HSE06 run on nickel trialuminide (NiAl3) in #12, +2% uniaxial strain along [100], other dimensions held (remark: doubtful: it relaxed to a cell whose proportions differ from the given one's by over 8%; without LO-TO splitting) finished: highest Γ-point phonon frequency = 396 cm-1